Simulation summary

BaCdP2O7 in P-1 was studied in r2SCAN meta-GGA, where its mean phonon frequency (Ba) equals 98 cm-1, its mean phonon frequency (Cd) equals 120 cm-1, its mean phonon frequency (P) equals 633 cm-1 and its mean phonon frequency (O) equals 502 cm-1.

K2NaCuF6 in Fm-3m was studied in r2SCAN meta-GGA, where its mean phonon frequency (K) equals 116 cm-1, its mean phonon frequency (Na) equals 243 cm-1, its mean phonon frequency (Cu) equals 293 cm-1 and its mean phonon frequency (F) equals 266 cm-1.

Within r2SCAN meta-GGA, pure-silica chabazite (SiO2) in R-3m is found to have a mean phonon frequency (Si) of 614 cm-1 and a mean phonon frequency (O) of 539 cm-1.

SrAgScS3 in P21/m was studied in r2SCAN meta-GGA, where its mean phonon frequency (Ag) equals 95 cm-1, its mean phonon frequency (Sr) equals 104 cm-1, its mean phonon frequency (Sc) equals 196 cm-1 and its mean phonon frequency (S) equals 222 cm-1.

CsRb2Bi in Fm-3m was studied in r2SCAN+rVV10, where its mean phonon frequency (Cs) equals 39 cm-1, its mean phonon frequency (Rb) equals 66 cm-1 and its mean phonon frequency (Bi) equals 47 cm-1.

Within r2SCAN+rVV10, HgGa4Sb4Te in R3m is found to have a mean phonon frequency (Hg) of 63 cm-1, a mean phonon frequency (Ga) of 163 cm-1, a mean phonon frequency (Sb) of 128 cm-1 and a mean phonon frequency (Te) of 113 cm-1.

Mg3Ta2O8 in C2/c was studied in r2SCAN meta-GGA, where its mean phonon frequency (Mg) equals 337 cm-1, its mean phonon frequency (Ta) equals 177 cm-1 and its mean phonon frequency (O) equals 466 cm-1.

Within r2SCAN meta-GGA, MgPtF6 in R-3 is found to have a mean phonon frequency (Mg) of 329 cm-1, a mean phonon frequency (Pt) of 200 cm-1 and a mean phonon frequency (F) of 342 cm-1.

Within r2SCAN+rVV10, MgSb2F12 in P-1 is found to have a mean phonon frequency (Mg) of 330 cm-1, a mean phonon frequency (Sb) of 246 cm-1 and a mean phonon frequency (F) of 333 cm-1.

CaAu3Al7 in R-3c was studied in r2SCAN meta-GGA, where its mean phonon frequency (Ca) equals 176 cm-1, its mean phonon frequency (Au) equals 99 cm-1 and its mean phonon frequency (Al) equals 243 cm-1.

Sn7Te10 in R-3m was studied in r2SCAN+rVV10, where its mean phonon frequency (Sn) equals 93 cm-1 and its mean phonon frequency (Te) equals 90 cm-1.

Within r2SCAN+U, Sr6MnIn(BO3)6 in P-1 is found to have a mean phonon frequency (Sr) of 138 cm-1, a mean phonon frequency (Mn) of 287 cm-1, a mean phonon frequency (In) of 169 cm-1, a mean phonon frequency (B) of 895 cm-1 and a mean phonon frequency (O) of 470 cm-1.

Within r2SCAN meta-GGA, Zn3Al2SeS5 in R3 is found to have a mean phonon frequency (Zn) of 148 cm-1, a mean phonon frequency (Al) of 326 cm-1, a mean phonon frequency (Se) of 160 cm-1 and a mean phonon frequency (S) of 264 cm-1.

ZnMoN2 in P63/mmc was studied in r2SCAN meta-GGA, where its mean phonon frequency (Zn) equals 156 cm-1, its mean phonon frequency (Mo) equals 290 cm-1 and its mean phonon frequency (N) equals 533 cm-1.

Within r2SCAN+rVV10, SnBSe3 in P1 is found to have a mean phonon frequency (Sn) of 93 cm-1, a mean phonon frequency (B) of 555 cm-1 and a mean phonon frequency (Se) of 155 cm-1.

Within r2SCAN meta-GGA, LaCoGe in P4/nmm is found to have a mean phonon frequency (La) of 106 cm-1, a mean phonon frequency (Co) of 165 cm-1 and a mean phonon frequency (Ge) of 161 cm-1.

4H-SiC was studied in r2SCAN meta-GGA, where its mean phonon frequency (Si) equals 469 cm-1 and its mean phonon frequency (C) equals 736 cm-1.

Na2MgPb in P63/mmc was studied in r2SCAN meta-GGA, where its mean phonon frequency equals 126 cm-1, its Debye temperature of the mean phonon frequency equals 241 K, its widest phonon gap equals 42 cm-1, its zero point energy equals 23.3 meV/atom and its isochoric specific heat at 298 K equals 0.347 J/(g K).

Ca2InRhO6 in P21/c was studied in r2SCAN meta-GGA, where its mean phonon frequency equals 323 cm-1, its Debye temperature of the mean phonon frequency equals 620 K, its widest phonon gap equals 27 cm-1, its zero point energy equals 60.1 meV/atom and its isochoric specific heat at 298 K equals 0.507 J/(g K).

Within r2SCAN meta-GGA, IrSiTe in P21/c is found to have a mean phonon frequency (Ir) of 149 cm-1, a mean phonon frequency (Si) of 344 cm-1 and a mean phonon frequency (Te) of 154 cm-1.

Tb4FeGa6Ge6 in Im-3m was studied in r2SCAN meta-GGA, where its mean phonon frequency (Tb) equals 97 cm-1, its mean phonon frequency (Fe) equals 159 cm-1, its mean phonon frequency (Ga) equals 130 cm-1 and its mean phonon frequency (Ge) equals 141 cm-1.

Within r2SCAN meta-GGA, Rh3InSnSe2 in R-3m is found to have a mean phonon frequency (Rh) of 146 cm-1, a mean phonon frequency (In) of 106 cm-1, a mean phonon frequency (Sn) of 102 cm-1 and a mean phonon frequency (Se) of 191 cm-1.

Cs3AsO4 in Pnma was studied in r2SCAN meta-GGA, where its mean phonon frequency (Cs) equals 64 cm-1, its mean phonon frequency (As) equals 312 cm-1 and its mean phonon frequency (O) equals 381 cm-1.

Within r2SCAN meta-GGA, Fe2MnAl in I4mm is found to have a mean phonon frequency (Fe) of 183 cm-1, a mean phonon frequency (Mn) of 201 cm-1 and a mean phonon frequency (Al) of 294 cm-1.